PBEsol run on Sn₃PbTe₄ (Pm3̄m, #221) finished: Hill shear modulus = 30.02 GPa, Hill Young's modulus E_H = 74.35 GPa, max. Γ phonon freq. (computed cell) = 95.54 cm⁻¹, mixing energy relative to PbTe and SnTe in the Fm3̄m structure = 5.313 meV/atom, Poisson's ratio (Voigt–Reuss–Hill average) = 0.238, polycrystalline longitudinal sound velocity = 3.521 km/s